| Formula | Space group | Case | Theory | Remark | Result |
|---|---|---|---|---|---|
| HfO6Sr2Ti | C2/m | in the Sr2HfSnO6 lattice | optB88-vdW | doubtful | hole effective mass (harmonic mean over directions) 1.744 m0 |
| GeC | P63/mmc | started as P63/mmc | GFN1-xTB (tight binding) | doubtful: it relaxed to a cell whose proportions differ from the given one's by over 8% | calculated Eg^dir 1.654 eV |